Computed values

Formula & System & Functional & Remark & Result \\
\hline
initially bare α-quartz SiO2(0001), closed by siloxane bridges, after replacing 2.8 O per nm² by 2 F each & 1.44 nm² cell & r2SCAN+rVV10 & a rebuilt layer, which a real surface needn't reach & mean Bader charge before the modification (lifted surface Si bonded to 1 F of the added atoms) 3.35 e; mean Bader charge after the modification (lifted surface Si bonded to 1 F of the added atoms) 3.38 e; mean length of the intact back bonds to O before the modification (lifted surface Si bonded to 1 F of the added atoms) 1.606 Å; mean length of the intact back bonds to O after the modification (lifted surface Si bonded to 1 F of the added atoms) 1.604 Å \\
amorphous InGaZnO4 & Zn atom (bonded to 4 O at 1.92 to 2.13 Å), defect-free, quenched sample 8 & LAK on r2SCAN geometries & such values missed their lab check; a learned potential made the glass & quadrupole coupling C_Q of ⁶⁷Zn 30.9 MHz \\